| crystal | space group | case | theory | remark | result |
|---|---|---|---|---|---|
| C7H3F2N | P2_1/m | under an applied pressure of 3 GPa | r2SCAN+D3(BJ) | - | theoretical Eg^dir 3.339 eV |
| MgAl2GeO6 | R3 | - | DD-PBE0 | - | theoretical Eg^dir 7.597 eV |
| In4AsPSb2 | I-4 | - | HSE12s | - | theoretical Eg^dir 0.536 eV |
| Mg3Zn3S4Se2 | P3m1 | - | r2SCAN50 | - | theoretical Eg^dir 5.715 eV |
| S | P2_1/c | - | r2SCAN+D3(BJ) | - | theoretical Eg^dir 2.489 eV |
| Cd2Al2Se3Te2 | P-3m1 | lattice parameters set to Mg2Al2Se3Te2 values | DD-r2SCANH | - | theoretical Eg^dir 2.002 eV |
| C18H12N4 | P-1 | at 1 GPa | r2SCAN+rVV10 | - | theoretical Eg^dir 1.506 eV |
| WOCl4 | I4 | - | DD-RSH-CAM | - | theoretical Eg^dir 3.701 eV |
| RuGa2 | Fddd | +1% biaxial strain in the (001) plane, other dimensions held | hybrid DFT (HSE06) | - | theoretical Eg^dir 1.528 eV; strain-induced change in total energy 2.932 meV atom⁻¹; average of the two in-plane principal stresses (tension taken as positive) 3.682 GPa |
| MgHg4S5 | P3m1 | P3m1 order with 10% unlike pairs | hybrid DFT (HSE06) | - | theoretical Eg^dir 0.726 eV; total energy with respect to the P3m1 configuration with 20% unlike-atom pairs -0.722 meV atom⁻¹ |
| Ba4Zr3O10 | I4/mmm | - | hybrid DFT (HSE06) | - | theoretical Eg^dir 4.913 eV |
| Ga8Se5S3 | P3m1 | - | evGW0@PBEsol | - | theoretical Eg^dir 2.236 eV |
| Cd3Zn5S6Se2 | P3m1 | - | hybrid DFT (HSE06) | - | theoretical Eg^dir 1.839 eV |
| Fr3Cs2AgSbP | R3m | - | DFT-PBEsol | - | theoretical Eg^dir 1.155 eV |
| Zn2HgSSe2 | Cmc2_1 | - | hybrid DFT (HSE06) | - | theoretical Eg^dir 1.778 eV |
| HfTi2Se6 | C2/m | -2.4% biaxial strain in the (001) plane | hybrid DFT (HSE06) | doubtful | theoretical Eg^dir 0.642 eV |